Compound & Symmetry & System & expt. & Functional & Remark & Result \\
\hline
Al5As4Sb & I-4 & +1.6% uniaxial strain along [001], other dimensions held & - & GFN1-xTB (tight binding) & - & E$_{strained}$ − E$_{unstrained}$ 1.595 meV atom⁻¹; uniaxial normal stress (compression negative) 1.411 GPa \\
ZnSeO4 & I41/a & - & - & r2SCAN+rVV10 & - & conduction-band effective mass 0.34 m0 \\
KB2BiO6 & R-3 & - & - & SevenNet-l3i5 (machine-learned potential) & - & polycrystalline shear modulus in the Voigt-Reuss-Hill approximation 24.96 GPa; E$_{VRH}$ 63.09 GPa; elastic tensor component C$_{11}$ 121.4 GPa; elastic tensor component C$_{12}$ 31.65 GPa; elastic tensor component C$_{13}$ 26.06 GPa; elastic tensor component C$_{33}$ 43.00 GPa \\
MgGeZn2O4 & Pmm2 & - & - & r2SCAN-L & - & conduction-band effective mass 0.64 m0 \\
HfZr$_{2}$N & C2 & -1% uniaxial strain along [100] & - & HSE06 & - & DOS within ~0.2 eV of E$_{F}$ 0.234 states/eV per atom; E$_{strained}$ − E$_{unstrained}$ 1.142 meV atom⁻¹; uniaxial normal stress (compression negative) -1.982 GPa \\
In$_{6}$AsP$_{3}$Sb$_{2}$ & P1 & - & - & r²SCAN & - & V/N 29 Å³/atom \\
MnSn & P6/mmm & - & - & HISS & doubtful & V/N 23 Å³/atom \\
LaSn$_{3}$P$_{4}$ & Pm$\bar{3}$m & - & - & LDA & doubtful & DOS within ~0.4 eV of E$_{F}$ 0.398 states/eV per atom \\
MgTe & F$\bar{4}$3m & +1.6% biaxial strain in the (001) plane, other dimensions held & unstrained MgTe (zincblende, F-43m): band gap 3.4 eV (direct, low temperature) & PBEsol & - & computed E$_{g}$^dir 2.181 eV \\
HfSnSe$_{2}$Te$_{2}$ & C2/m & - & - & HSE06+D3(BJ) & - & Debye temperature from elastic constants 170.1 K \\
CuLuSe$_{2}$ & P3m1 & - & - & HSE06 & - & computed E$_{g}$^dir 1.614 eV \\
Ta$_{3}$Au$_{2}$ & I4/mmm & - & - & r2SCAN+SOC & - & V/N 17 Å³/atom \\